{"compound": "dolomite-type CaB₂SnO₆", "system": "at 6 GPa", "method": "DFT-PBEsol", "volume change [%]": -4.480}